r2SCAN+U predicts that TaVO4 (Pmm2) (remark: the magnetic order is undecided) has a maximum magnetic moment on an individual atom of 1.55 μ_B, a magnetisation μ0M of 0.06 T and an energy change from FM to the most stable non-FM ordering of -6 meV per magnetic atom.